DFT results

formula, space group, theory, mass density [g/cc], ΔE vs. competing phases [meV/atom], E_coh [eV per atom]
Mg4CoO5, I4/m, r2SCAN, 4.22, 26, 5.17